First-principles data

## ZrSnSi2O8 [I-4], +3% biaxial strain in the (001) plane, other dimensions held
SevenNet-0 (machine-learned potential) results
total energy per atom referenced to zero strain: 29.53 meV per atom
average in-plane stress (tensile positive): 14.67 GPa

## Au2Cs3I [C2/m, No. 12], ordered variant in C2/m
HSE06 results
calculated Eg: 3.44 eV